{"formula": "a-InGaZnO (In:Ga:Zn = 2:3:1)", "case": "O atom (bonded to 1 In and 2 Ga; 2.42 Å from the defect) at an O vacancy (charge 0; the missing O was bonded to 2 In and 1 Ga; nearest metals Ga at 1.5 Å, In at 1.7 Å, In at 2.5 Å, Ga at 2.8 Å and Zn at 3.1 Å)", "xc": "LAK on r2SCAN geometries", "remark": "such values missed their lab check; a learned potential made the glass", "nuclear quadrupole coupling constant C_Q of ¹⁷O [MHz]": 5.34}
{"formula": "amorphous ternary oxide containing indium and gallium in a mole ratio of 2 to 1", "case": "O atom (bonded to 4 In at 2.07 to 2.44 Å), melt-quench model no. 8, without defects", "xc": "LAK on r2SCAN geometries", "remark": "such values missed their lab check; a learned potential made the glass", "nuclear quadrupole coupling constant C_Q of ¹⁷O [MHz]": -0.75}
{"formula": "amorphous ternary oxide containing gallium and zinc in a mole ratio of 1 to 1", "case": "O atom (bonded to 2 Ga and 1 Zn at 1.81 to 1.93 Å), melt-quench model no. 6, without defects", "xc": "LAK on r2SCAN geometries", "remark": "such values missed their lab check; a learned potential made the glass", "nuclear quadrupole coupling constant C_Q of ¹⁷O [MHz]": 4.36}
{"formula": "a-InGaZnO (In:Ga:Zn = 3:2:1)", "case": "O atom (bonded to 2 In and 2 Zn; to 3 In and 2 Zn without the defect; 2.28 Å from the defect) at an O vacancy (charge +2; the missing O was bonded to 1 In, 1 Ga and 1 Zn; nearest metals Ga at 2.1 Å, Zn at 2.1 Å, In at 2.2 Å, Ga at 3.1 Å and Ga at 3.3 Å)", "xc": "LAK on r2SCAN geometries", "remark": "such values missed their lab check; a learned potential made the glass", "nuclear quadrupole coupling constant C_Q of ¹⁷O [MHz]": 1.84}
{"formula": "melt-quenched amorphous InGaZnO4 (quench rate 270 K/ps)", "case": "O atom (bonded to 4 In; to 3 In without the defect; 3.96 Å from the defect) at interstitial H (charge +1; as a hydroxyl; nearest metals Ga at 2.4 Å, Zn at 2.5 Å, Ga at 3.2 Å, Ga at 3.3 Å and In at 3.4 Å)", "xc": "LAK on r2SCAN geometries", "remark": "such values missed their lab check; a learned potential made the glass", "nuclear quadrupole coupling constant C_Q of ¹⁷O [MHz]": 3.33}
{"formula": "amorphous In-Zn oxide (In:Zn = 5:1)", "case": "O atom (bonded to 3 In and 1 Zn; 3.92 Å from the defect) at two interstitial H from a split H2 (charge 0; as one H on metal and a hydroxyl; the metals nearest to either H are In at 1.8 Å, Zn at 2.3 Å, Zn at 2.4 Å, In at 2.8 Å and In at 2.8 Å)", "xc": "HSE06 on r2SCAN geometries", "remark": "such values missed their lab check; a learned potential made the glass", "nuclear quadrupole coupling constant C_Q of ¹⁷O [MHz]": -2.19}
{"formula": "amorphous ternary oxide containing indium and gallium in a mole ratio of 1 to 5", "case": "O atom (bonded to 3 Ga; 2.77 Å from the defect) at interstitial H (charge -1; as H on metal; nearest metals Ga at 1.6 Å, In at 2.3 Å, Ga at 3.0 Å, In at 3.1 Å and Ga at 3.2 Å)", "xc": "LAK on r2SCAN geometries", "remark": "such values missed their lab check; a learned potential made the glass; usually not the lowest form at this charge", "nuclear quadrupole coupling constant C_Q of ¹⁷O [MHz]": 3.38}
{"formula": "a-InGaZnO (In:Ga:Zn = 1:2:1)", "case": "O atom (bonded to 1 In and 2 Ga; 2.17 Å from the defect) at interstitial H (charge -1; as H on metal; nearest metals In at 1.7 Å, Ga at 2.5 Å, Ga at 3.1 Å, Ga at 3.1 Å and In at 3.2 Å)", "xc": "LAK on r2SCAN geometries", "remark": "such values missed their lab check; a learned potential made the glass; usually not the lowest form at this charge", "nuclear quadrupole coupling constant C_Q of ¹⁷O [MHz]": 5.76}
{"formula": "amorphous ternary oxide containing indium and gallium in a mole ratio of 1 to 1", "case": "O atom (bonded to 3 Ga; 3.95 Å from the defect) at an O vacancy (charge +2; the missing O was bonded to 2 In and 2 Ga; nearest metals Ga at 2.0 Å, Ga at 2.1 Å, In at 2.4 Å, In at 2.5 Å and Ga at 3.2 Å)", "xc": "LAK on r2SCAN geometries", "remark": "such values missed their lab check; a learned potential made the glass", "nuclear quadrupole coupling constant C_Q of ¹⁷O [MHz]": 5.35}
{"formula": "amorphous ternary oxide containing indium and gallium in a mole ratio of 1 to 2", "case": "O atom (bonded to 1 In and 2 Ga; 3.85 Å from the defect) at an O vacancy (charge +2; the missing O was bonded to 2 In and 1 Ga; nearest metals In at 2.1 Å, Ga at 2.2 Å, In at 2.5 Å, In at 2.9 Å and In at 3.1 Å)", "xc": "LAK on r2SCAN geometries", "remark": "such values missed their lab check; a learned potential made the glass; includes a lasting rearrangement of the glass", "nuclear quadrupole coupling constant C_Q of ¹⁷O [MHz]": 3.75}
{"formula": "amorphous Ga-Zn oxide (Ga:Zn = 2:1)", "case": "O atom (neighbours Ga at 1.89 Å (which has 4 O), Zn at 1.91 Å (3 O), Ga at 2.03 Å (3 O); 2.69 Å from the defect) at an O vacancy (charge 0; the missing O was bonded to 2 Ga and 1 Zn; nearest metals Ga at 1.5 Å, Ga at 1.7 Å, Zn at 2.6 Å, Zn at 3.2 Å and Ga at 3.6 Å)", "xc": "LAK on r2SCAN geometries", "remark": "such values missed their lab check; a learned potential made the glass", "nuclear quadrupole coupling constant C_Q of ¹⁷O [MHz]": 6.44, "electric field gradient asymmetry parameter": 0.80}
{"formula": "amorphous In-Ga-Zn oxide (In:Ga:Zn = 1:4:1)", "case": "O atom (bonded to 2 In and 1 Ga; 3.32 Å from the defect) at interstitial H (charge -1; as a hydroxyl; nearest metals Ga at 2.4 Å, Ga at 2.6 Å, Zn at 2.7 Å, Ga at 2.8 Å and In at 3.0 Å)", "xc": "r2SCAN", "remark": "such values missed their lab check; a learned potential made the glass; it may ionize in a larger cell; metals trap two of the electrons, and in HSE06 such forms are almost never as stable as charge +1", "nuclear quadrupole coupling constant C_Q of ¹⁷O [MHz]": 5.30, "electric field gradient asymmetry parameter": 0.41}